crystal  case  functional  result
the transition state in the aqueous cleavage of the Ti-O bond of Ti(OH)3-OTi(OH)3 (a cluster model of TiO2) by NH2OH (by its O)  3 further explicit waters, etchant at 1 mol/L, direct path with no adduct; at this point: Ti-O forms and Ti-O breaks  ωB97M-V/SMD//B3LYP-D4  Wiberg bond order between the central Ti and the leaving O 0.19; intrinsic atomic orbital partial charge on the central titanium atom 1.45 e; IAO charge q(O) of the leaving atom -0.80 e
third transition state (TS3) on the pathway in which HF2⁻ attacks TiF3-OTi(OH)3 (a cluster representing TiO2) in water and cleaves its Ti–O bond  3 further explicit waters, etchant at 1 mol/L, a path on which the metal first binds the new group; at this point: H transfer  ωB97M-V/SMD//B3LYP-D4  Wiberg bond order between the central Ti and the leaving O 0.41; intrinsic atomic orbital partial charge on the central titanium atom 1.64 e; IAO charge q(O) of the leaving atom -0.79 e
first intermediate in the aqueous cleavage of the Ti-O bond of Ti(OH)3-OSi(OH)3 (a cluster model of a silicate of Ti) by HCl  3 further explicit waters, etchant at 1 mol/L, its parts already together, a path on which the metal first binds the new group; at this point: with the bond whole and a new group other than water on the metal  ωB97M-V/SMD//B3LYP-D4  Wiberg bond order between the central Ti and the leaving O 0.78; intrinsic atomic orbital partial charge on the central titanium atom 1.35 e; IAO charge q(O) of the leaving atom -0.94 e; Wiberg bond order of the new Ti–Cl bond 0.67
first intermediate in the cleavage of the Ti–O bond of the TiO2 cluster model Ti(OH)2F-OTi(OH)3 by HF in aqueous solution  3 further explicit waters, etchant at 1 mol/L, a path on which the metal first binds the new group; at this point: with the bond whole and a new group other than water on the metal  ωB97M-V/SMD//B3LYP-D4  Wiberg bond order between the central Ti and the leaving O 1; intrinsic atomic orbital partial charge on the central titanium atom 1.58 e; IAO charge q(O) of the leaving atom -0.75 e
the first transition state in the aqueous cleavage of the Ti-O bond of TiF3-OTi(OH)3 (a cluster model of TiO2) by HF  3 further explicit waters, etchant at 1 mol/L, a path on which the metal first binds the new group; at this point: Ti-F forms and 2 H transfers  ωB97M-V/SMD//B3LYP-D4  Wiberg bond order between the central Ti and the leaving O 1; intrinsic atomic orbital partial charge on the central titanium atom 1.63 e; IAO charge q(O) of the leaving atom -0.73 e; Ti-F Wiberg bond order (forming bond) 0.06
intermediate IM2 in the attack of HCl on Ti(OH)2F-OTi(OH)3 (a molecular model of TiO2) leading to Ti–O cleavage in water  3 further explicit waters, etchant at 1 mol/L, its parts already together, a path on which the metal first binds the new group; at this point: with the bond whole and a new group other than water on the metal  ωB97M-V/SMD//B3LYP-D4  Wiberg bond order between the central Ti and the leaving O 0.41; intrinsic atomic orbital partial charge on the central titanium atom 1.40 e; IAO charge q(O) of the leaving atom -0.77 e; Wiberg bond order of the new Ti–Cl bond 0.68
transition state 1 in the aqueous-phase Ti–O scission of the TiO2 model cluster TiF3-OTi(OH)3 by HCl  3 further explicit waters, etchant at 1 mol/L, its parts already together, a path on which the metal first binds the new group; at this point: Ti-Cl forms  ωB97M-V/SMD//B3LYP-D4  Wiberg bond order between the central Ti and the leaving O 1.18; intrinsic atomic orbital partial charge on the central titanium atom 1.65 e; IAO charge q(O) of the leaving atom -0.71 e; Ti-Cl Wiberg bond order (forming bond) 0.08